DFT results

We ran r2SCAN+SOC on Cs2Cd2SPo2 (space group C2/m) (remark: doubtful: it includes the strain energy of another functional's geometry) and found that its ΔEf is -0.86 eV atom⁻¹.
We ran GGA-PBEsol on LiAgO (space group F4̄3m) and found that its volume per atom is 12.5 Å³ per atom.
We ran r²SCAN on Hf₃TaP₄ (space group P3m1) and found that its volume per atom is 17.5 Å³ per atom.
When Li2Tl2STe3 (space group C2) (+1% biaxial strain in the (001) plane) is calculated with DD-r2SCANH+SOC, the calculated direct gap Eg,dir is 1.363 eV.
When LiCu₃TiTe₄ (space group P4̄3m) is calculated with WC, the ΔEf is -0.29 eV atom⁻¹.
We ran HSE on CdMg₄O₅ (space group I4̄m2) (+6.75% shear strain between [001] and [100]) and found that its calculated direct gap Eg,dir is 3.317 eV.
When Lu3AlC (space group Pm-3m) (on the lattice of Sc3AlC) is calculated with GGA-PBEsol, the density of states within about 0.2 eV of the Fermi energy is 0.251 states/eV per atom.
We ran HSEsol on Ca₂Rh₃Zn (space group R3̄m) and found that its calculated Eg is 0.00 eV.